Compound & Space group & Functional & Direct-transition absorption onset at α = 1 × 10⁴ cm⁻¹ [eV] & Theoretical E_onset − E_g [eV] & Direct-transition absorption onset at α = 10 × 10⁴ cm⁻¹ [eV] & α_dir(589 nm) [per μm] & Ideal solar cell efficiency for a 0.5 μm thick absorber with direct absorption only [%] \\
\hline
weberite (AlMgNa2F7) & - & r²SCAN shifted to the HSE06 gap & 9.43 & 0.25 & 9.94 & 0.00 & 0.0 \\
TlRb3Te2O8 & P-3m1, #164 & r²SCAN shifted to the HSE06 gap & 3.98 & 0.52 & 4.02 & 0.00 & 0.0 \\
InMgNaBr6 & P-31c, #163 & r²SCAN+rVV10 shifted to the HSE06 gap & 3.94 & 0.07 & 4.21 & 0.00 & 0.1 \\
TlCs2Cl5 & Pnma, #62 & r²SCAN+rVV10 shifted to the HSE06 gap & 3.17 & 0.18 & 3.50 & 0.00 & 3.0 \\